AlB3N4 [C2/m], P = 2 GPa by r2SCAN+D3(BJ) -> longest distance from B to its first shell of neighbours 1.512 Å, change in volume -6.369 %